Simulation summary

crystal  symmetry  case  theory  result  lab value
tetragonal Ni1 Ta7  P4/mmm  -  DFT (PBEsol)  DOS near EF (about ±0.2 eV) 0.672 states/eV per atom; shear modulus (VRH average) 77.17 GPa; Young's modulus E in the Hill approximation 206.3 GPa; elastic constant C11 319.3 GPa; elastic constant C12 158.0 GPa; elastic constant C13 164.7 GPa  -
tetragonal Ni1 Pd2 Ti1  P4/mmm  under an applied pressure of 9 GPa  r2SCAN meta-GGA  DOS near EF (about ±0.2 eV) 0.398 states/eV per atom; average electron speed at the Fermi level 2.441 10⁵ m/s  -
monoclinic Bi1 Ga1 In2 P2  Cm  -  WC  DOS near EF (about ±0.2 eV) 0.060 states/eV per atom  -
trigonal Ag2 Ca1 Ge2 Y1  P-3m1  -  DFT-LDA  DOS near EF (about ±0.2 eV) 0.435 states/eV per atom  -
hexagonal Ag5 Sr1  P6/mmm  +3% (11-20) biaxial strain, out-of-plane dimension fixed  r2SCAN meta-GGA  DOS near EF (about ±0.2 eV) 0.386 states/eV per atom; strain energy per atom 17.39 meV per atom; ⟨σ∥⟩ (tension positive) 3.991 GPa  -
B20 MnSi  P213  -  DFT-LDA  DOS near EF (about ±0.2 eV) 0.945 states/eV per atom; spin polarization near EF -7.50 %; largest local magnetic moment (spin contribution) 0.628 Bohr magnetons  ordered moment 0.4 μB (B20, for Mn, approximate, low-temperature helical phase)
A15 V3Al  -  [110] axis strained uniaxially by +1.5%  DFT (PBEsol)  DOS near EF (about ±0.2 eV) 1.585 states/eV per atom; largest local magnetic moment (spin contribution) 0.000 Bohr magnetons; strain energy per atom -4.479 meV per atom; uniaxial stress (tension positive) 0.412 GPa  -
Nb3Zn  Pm-3n  -  HSEsol  DOS near EF (about ±0.2 eV) 0.757 states/eV per atom  -